Simulation summary

Calculations on TiBr on Si-terminated C54 TiSi₂(111) with 8.8 preadsorbed Si atoms per nm² (supercell area of 1.36 nm²) with RPBE//rev-vdW-DF2 (remark: the same calculation in rev-vdW-DF2 missed its lab check on clean surfaces) yield an E_form (ref. Ti(s), HBr(g), H₂(g)) of -2.24 eV and a ΔE_ads relative to the clean surface (positive = weaker adsorption) of 0.00 eV.